1. thermal ALD of Ru on Ru(0001) from Ru(chd)(CO)3, then (CH3)2NNH2, doses: 10 Pa for 2 s then 100 Pa for 10 s, with 5 s purges, chd: 1,3-cyclohexadiene: a mean-field microkinetic model on rev-vdW-DF2 (worse than guessing on published processes) (remark: this model missed its lab check; the model has no sink for the precursor's carbon, so any that stays limits growth; by-products leave only because the model's crowding weakens their binding; unlimited, CVD-like growth from an endless supply of gas, with solid C favoured; not yet steady) net growth per cycle (GPC) of Ru at 100 °C 0.43 atoms/nm²